Calculated properties

Crystal  Case  Functional  Isotropic hyperfine coupling constant for ⁹Be [MHz]  ⁹Be anisotropic hyperfine parameter b (A∥ = a + 2b) [MHz]  Beryllium-9 nuclear quadrupole coupling constant (NQCC) [MHz]  Site spin magnetisation (Voronoi-cell integration) [electrons]
wurtzite GaN  Ga-site Be complexed with Ga-site Be (Be_Ga–Be_Ga), charge -1, spin 1/2, about Cs symmetry, nucleus: Be with 3 N at 1.70 to 1.72 Å, part of the defect, 2.71 Å from the atom with the most spin  DD-PBE0 on HSE06 geometries  1.15  -0.59  2.11  0.011